Relaxed structures from a DFT study of perovskite BaZrO3 with 1 W for Zr and 1 Ba vacancy in 8 formula units; lowest arrangement found, stress-free

They can include metastable forms, forms that only their symmetry keeps from distorting, and reference structures, such as a clean host or a free molecule. Many lattices were held, and may come from another functional. Learned potentials proposed many of the starting structures, and made any amorphous part.

A crystal, started in the perovskite structure (Ba7WZr7O24), relaxed in PBEsol with the lattice free:
{"group": "R3m", "cell": {"a": 11.719, "c": 14.408}, "sites": [["Ba", "3a", 0, 0, 0.4943], ["Ba", "9b", 0.0035, 0.5018, 0.9964], ["Ba", "9b", 0.1702, 0.3404, 0.8299], ["O", "9b", 0.0776, 0.1553, 0.6721], ["O", "9b", 0.0872, 0.1744, 0.1734], ["O", "9b", 0.1589, 0.0794, 0.8251], ["O", "9b", 0.1657, 0.0829, 0.3346], ["O", "18c", 0.0014, 0.2484, 0.5022], ["O", "18c", 0.0739, 0.4026, 0.6694], ["W", "3a", 0, 0, 0.7464], ["Zr", "3a", 0, 0, 0.2459], ["Zr", "9b", 0.0029, 0.5015, 0.7477], ["Zr", "9b", 0.1719, 0.3437, 0.5803]]}

A crystal, started in the perovskite structure (Ba7WZr7O24), relaxed in r2SCAN+rVV10 with the lattice free:
{"group": "R3m", "cell": {"a": 11.754, "c": 14.447}, "sites": [["Ba", "3a", 0, 0, 0.4949], ["Ba", "9b", 0.0034, 0.5017, 0.9971], ["Ba", "9b", 0.1698, 0.3396, 0.831], ["O", "9b", 0.0773, 0.1546, 0.6725], ["O", "9b", 0.087, 0.1741, 0.1731], ["O", "9b", 0.1583, 0.0791, 0.825], ["O", "9b", 0.166, 0.083, 0.3344], ["O", "18c", 0.0019, 0.2492, 0.5018], ["O", "18c", 0.0744, 0.4038, 0.6685], ["W", "3a", 0, 0, 0.7469], ["Zr", "3a", 0, 0, 0.246], ["Zr", "9b", 0.0033, 0.5017, 0.748], ["Zr", "9b", 0.172, 0.344, 0.5807]]}

A crystal, started in the perovskite structure (Ba7WZr7O24), relaxed in LDA with the lattice free:
{"group": "R3m", "cell": {"a": 11.632, "c": 14.299}, "sites": [["Ba", "3a", 0, 0, 0.4943], ["Ba", "9b", 0.0034, 0.5017, 0.9965], ["Ba", "9b", 0.1701, 0.3401, 0.83], ["O", "9b", 0.0779, 0.1557, 0.6713], ["O", "9b", 0.0875, 0.1749, 0.1738], ["O", "9b", 0.1592, 0.0796, 0.8246], ["O", "9b", 0.1656, 0.0828, 0.3346], ["O", "18c", 0.001, 0.2479, 0.5022], ["O", "18c", 0.0733, 0.4016, 0.6697], ["W", "3a", 0, 0, 0.7463], ["Zr", "3a", 0, 0, 0.2459], ["Zr", "9b", 0.003, 0.5015, 0.7477], ["Zr", "9b", 0.1714, 0.3428, 0.5804]]}
